- InGaZnO₄ quenched into the amorphous state at 270 K ps⁻¹, O atom (bonded to 2 Ga and 2 Zn; 3.95 Å from the defect) at interstitial H (charge -1; as a hydroxyl; nearest metals Ga at 2.2 Å, Ga at 2.3 Å, Ga at 2.6 Å, Zn at 2.7 Å and Ga at 2.8 Å): LAK on r2SCAN geometries (remark: such values missed their lab check; a learned potential made the glass; metals trap two of the electrons, and in HSE06 such forms are almost never as stable as charge +1; includes a lasting rearrangement of the glass) quadrupole coupling C_Q of ¹⁷O 2.52 MHz